Computed values

ZrPd (Cmcm) (r2SCAN structure, axes a < c < b) was studied in LAK (remark: the lattice has imaginary phonons at 295 K in one or more functionals), where its ρ₀λ product along a (constant mean free path approximation) equals 14.9 ×10⁻¹⁶ Ω m², its ρ₀λ product along b (constant mean free path approximation) equals 18.4 ×10⁻¹⁶ Ω m², its resistivity–mean free path product for transport along c, constant-λ approximation equals 21.7 ×10⁻¹⁶ Ω m² and its ratio λ/⟨σ⟩ of mean free path to direction-averaged conductivity (constant λ) equals 17.9 ×10⁻¹⁶ Ω m².
Within LAK, CaPtSi (Pnma, #62) (crystal structure from r2SCAN, cell edges b, a, c in order of increasing length) is found to have a ρ₀λ product along a (constant mean free path approximation) of 21.7 ×10⁻¹⁶ Ω m², a ρ₀λ product along b (constant mean free path approximation) of 12.1 ×10⁻¹⁶ Ω m², a resistivity–mean free path product for transport along c, constant-λ approximation of 16.9 ×10⁻¹⁶ Ω m² and a ratio λ/⟨σ⟩ of mean free path to direction-averaged conductivity (constant λ) of 15.9 ×10⁻¹⁶ Ω m².
In₇Pt₃ (Im3̄m, #229) (after r2SCAN structural relaxation) was studied in r2SCAN meta-GGA, where its ρ₀λ product (constant mean free path approximation) equals 21.0 ×10⁻¹⁶ Ω m².
orthorhombic PdSi (crystal structure from r2SCAN, cell edges b, a, c in order of increasing length) was studied in LAK, where its ρ₀λ product along a (constant mean free path approximation) equals 10.8 ×10⁻¹⁶ Ω m², its ρ₀λ product along b (constant mean free path approximation) equals 15.3 ×10⁻¹⁶ Ω m², its resistivity–mean free path product for transport along c, constant-λ approximation equals 16.3 ×10⁻¹⁶ Ω m² and its ratio λ/⟨σ⟩ of mean free path to direction-averaged conductivity (constant λ) equals 13.7 ×10⁻¹⁶ Ω m².
Within r2SCAN+SOC, BaCd₂ (Imma, #74) (crystal structure from r²SCAN, cell edges a, b, c in order of increasing length) is found to have a ρ₀λ product along a (constant mean free path approximation) of 27.1 ×10⁻¹⁶ Ω m², a ρ₀λ product along b (constant mean free path approximation) of 34.1 ×10⁻¹⁶ Ω m², a resistivity–mean free path product for transport along c, constant-λ approximation of 34.1 ×10⁻¹⁶ Ω m² and a ratio λ/⟨σ⟩ of mean free path to direction-averaged conductivity (constant λ) of 31.4 ×10⁻¹⁶ Ω m².
alpha-MgPd₃ (after r2SCAN structural relaxation) was studied in r2SCAN+SOC, where its ρ₀λ product along a (constant mean free path approximation) equals 11.5 ×10⁻¹⁶ Ω m², its resistivity–mean free path product for transport along c, constant-λ approximation equals 22.0 ×10⁻¹⁶ Ω m² and its ratio λ/⟨σ⟩ of mean free path to direction-averaged conductivity (constant λ) equals 13.6 ×10⁻¹⁶ Ω m².
As₆Ge₆Na (C2/m, #12) (r²SCAN geometry, b < c < a setting) was studied in r2SCAN meta-GGA, where its ratio λ/⟨σ⟩ of mean free path to direction-averaged conductivity (constant λ) equals 37.1 ×10⁻¹⁶ Ω m².
Within LAK, A15 Mo3Al (Pm-3n) (r2SCAN structure) is found to have a ρ₀λ product (constant mean free path approximation) of 14.0 ×10⁻¹⁶ Ω m².